{"formula": "indium(III) arsenide", "case": "As-site B (B(As)), charge state -2", "xc": "DFT (PBEsol)", "distance between B and its 4 nearest In neighbours [Å]": 2.28}